a-SiO2 with a surface OH coverage of 4.1 per nm², reaction O-H* + Ru(EtCp)2 → O-Ru(EtCp)* + EtCpH (Ru(EtCp)2 = bis(ethylcyclopentadienyl)ruthenium) at a full inhibitor layer of 1,2,4-triazole (bound by triazole + OH* → C2H2N3* + H2O; 3.4 per nm²), less one molecule per cell,, 1.45 nm² cell / HSE06-D3(BJ)//r²SCAN+rVV10 (remark: not checked against measurements; one patch of a glass that a learned potential made; the slab has a lower form) / ΔETS (vs. separated reactants) 1.48 eV / activation barrier relative to the adsorbed state 2.47 eV / energy of the adsorbed products relative to the separated reactants 0.66 eV / overall reaction energy, separated reactants to separated products 1.78 eV
clean (110) surface of tungsten, reaction Hf(NMe2)4 → C8H23HfN4* + H* (by C-H scission; Hf(NMe2)4 = tetrakis(dimethylamido)hafnium) at a full inhibitor layer of thiophene (bound by thiophene → C4H4S*; 2.7 per nm²), 1.48 nm² cell / r²SCAN+rVV10 (remark: not checked against measurements) / ΔETS (vs. separated reactants) 0.02 eV / activation barrier relative to the adsorbed state 1.01 eV / TS energy on the inhibited surface relative to that on the uninhibited surface, each at its best site 3.64 eV / energy of the adsorbed products relative to the separated reactants -0.34 eV
amorphous Al2O3 with 7.2 OH per nm², reaction O-H* + AlMe3 → O-AlMe2* + CH4 (AlMe3 = trimethylaluminium) at a full inhibitor layer of aniline (bound by aniline + OH* → C6H6N* + H2O; 4.5 per nm²), less one molecule per cell,, 1.11 nm² cell / optB88-vdW//r²SCAN+rVV10 (remark: not checked against measurements; one patch of a glass that a learned potential made; the slab has a lower form) / ΔETS (vs. separated reactants) -0.08 eV / activation barrier relative to the adsorbed state 0.99 eV / TS energy on the inhibited surface relative to that on the uninhibited surface, each at its best site 1.39 eV / energy of the adsorbed products relative to the separated reactants -1.96 eV / overall reaction energy, separated reactants to separated products -2.08 eV
a-SiCN:H with 39 at.% H (modeled as Si36N22C28H54), reaction Si-CH3 + H2 → Si-H + CH4 of one molecule with one Si-CH3 bond, mean over 3 typical bonds / r²SCAN on r²SCAN+rVV10 geometries (remark: barely checked against measurements; the glass is a bond-switching model; probably about 0.2 eV too low, to judge by coupled cluster on molecules) / transition-state energy relative to the gas-phase molecule and pristine glass 2.90 eV / activation energy relative to the molecule's lowest-energy state next to the bond 2.93 eV
HfO2 (amorphous, bare surface), reaction [C4H9S]* + MoCl5 → Cl* + [C4H9S]MoCl4 at a full inhibitor layer of butanethiol (bound by BuSH → C4H9S* + H*; 0.8 per nm²), 1.19 nm² cell / optB88-vdW//r²SCAN+rVV10 (remark: not checked against measurements; one patch of a glass that a learned potential made) / ΔETS (vs. separated reactants) -1.41 eV / activation barrier relative to the adsorbed state 1.15 eV / energy of the adsorbed products relative to the separated reactants -2.06 eV / overall reaction energy, separated reactants to separated products -0.77 eV
OH-terminated a-Ta2O5 (4.7 groups/nm²) following O–H* + Ru(C5H4C2H5)2(g) → O–Ru(C5H4C2H5)* + C5H5C2H5(g), reaction Ru(EtCp)* + H2 → RuH* + EtCpH, 1.27 nm² cell / HSE06-D3(BJ)//r²SCAN+rVV10 (remark: not checked against measurements; a lower path may exist; one patch of a glass that a learned potential made; the saddle covers only part of the step; the slab has a lower form) / ΔETS (vs. separated reactants) 0.97 eV
clean (110) surface of molybdenum, reaction [C4H7O]* + Ru(tmm)(CO)3 → [C4H7O]Ru(tmm)(CO)2* + CO (Ru(tmm)(CO)3 = tricarbonyl(trimethylenemethane)ruthenium) at a full inhibitor layer of butanal (bound by butanal → C4H7O* + ½ H2; 5.9 per nm²), 1.54 nm² cell / rev-vdW-DF2//r²SCAN+rVV10 (remark: not checked against measurements; a structure isn't fully relaxed; from a constrained structure, not a true saddle) / ΔETS (vs. separated reactants) 4.86 eV / activation barrier relative to the adsorbed state 5.23 eV
vitreous Si3N4, reaction Si-N + H2 → Si-H + H-N of one molecule with one Si-N bond, at one 1.66 Å bond picked for a low transition state and for a low product, with the attacked Si bonded to 4 N, and the leaving N to 2 Si at an angle of 113° to the bond / PBE0-D3(BJ) on r²SCAN+rVV10 geometries (remark: barely checked against measurements; a learned potential made the glass; probably about 0.2 eV too low, to judge by coupled cluster on molecules; the attacked bond doesn't fully break) / transition-state energy relative to the gas-phase molecule and pristine glass 1.61 eV / activation energy relative to the molecule's lowest-energy state next to the bond 0.21 eV
organosilicate glass (SiCOH) with 25% of the bridging O atoms replaced by CH2 (Si32C16O48H32 supercell), reaction Si-O + NH3 → Si-NH2 + H-O of one molecule with one Si-O bond, at one 1.62 Å bond picked for a low transition state, with the attacked Si bonded to 4 O, and the leaving O to 2 Si at an angle of 162° to the bond / r²SCAN on r²SCAN+rVV10 geometries (remark: barely checked against measurements; the glass is a bond-switching model; probably about 0.2 eV too low, to judge by coupled cluster on molecules) / transition-state energy relative to the gas-phase molecule and pristine glass 1.32 eV / activation energy relative to the molecule's lowest-energy state next to the bond 1.40 eV
clean (0001) surface of ruthenium, reaction [S]* + Ru(tmm)(CO)3 → [S]Ru(tmm)(CO)2* + CO (Ru(tmm)(CO)3 = tricarbonyl(trimethylenemethane)ruthenium) at a full inhibitor layer of benzenethiol (bound by PhSH → C6H5* + S* + ½ H2; 1.9 per nm²), 1.57 nm² cell / rev-vdW-DF2//r²SCAN+rVV10 (remark: not checked against measurements; an unconfirmed saddle) / ΔETS (vs. separated reactants) 1.01 eV / activation barrier relative to the adsorbed state 1.54 eV
amorphous SiOCN with 11% H (modelled as Si40O40N18C10H14), reaction Si-C + HF → Si-F + H-C of one molecule with one Si-C bond, at one 1.98 Å bond picked for a low product, with the attacked Si bonded to 3 O and 1 C, and the leaving C to 2 H and 2 Si at angles of 101°, 102° and 140° to the bond / rev-vdW-DF2 on r²SCAN+rVV10 geometries (remark: barely checked against measurements; the glass is a bond-switching model; probably about 0.2 eV too low, to judge by coupled cluster on molecules) / transition-state energy relative to the gas-phase molecule and pristine glass 0.98 eV / activation energy relative to the molecule's lowest-energy state next to the bond 1.48 eV
bare C54-TiSi2(001) slab, reaction HfCl4 → HfCl3* + Cl* at a full inhibitor layer of acetylacetone (enol) (bound by Hacac → C5H7O2* + H*; 2.6 per nm²), 1.57 nm² cell / optB88-vdW//r²SCAN+rVV10 (remark: not checked against measurements; an unconfirmed saddle; other bonds change too; the inhibitors move aside, over an unknown barrier; the slab has a lower form) / ΔETS (vs. separated reactants) 0.54 eV / activation barrier relative to the adsorbed state 1.08 eV / TS energy on the inhibited surface relative to that on the uninhibited surface, each at its best site 3.76 eV
TiN(100) (clean surface), reaction [C6H6N]* + Mo(C6H6)2 → [C6H6N]Mo(C6H6)* + C6H6 at a full inhibitor layer of aniline (bound by aniline → C6H6N* + ½ H2; 4.5 per nm²), less one molecule per cell,, 1.78 nm² cell / rev-vdW-DF2//r²SCAN+rVV10 (remark: not checked against measurements; a structure isn't fully relaxed; an unconfirmed saddle; other bonds change too) / ΔETS (vs. separated reactants) 1.35 eV
bare Cu(111), reaction [C4H9S]* + HfCp2Cl2 → Cl* + [C4H9S]Hf(C5H5)2Cl (HfCp2Cl2 = dichlorobis(cyclopentadienyl)hafnium) at a full inhibitor layer of butanethiol (bound by BuSH → C4H9S* + ½ H2; 6.1 per nm²), 1.48 nm² cell / r²SCAN+rVV10 (remark: not checked against measurements; a structure isn't fully relaxed; an inhibitor lifts off the surface, over an unknown barrier; from a constrained structure, not a true saddle; its electronic state is in doubt) / ΔETS (vs. separated reactants) 2.71 eV / activation barrier relative to the adsorbed state 3.16 eV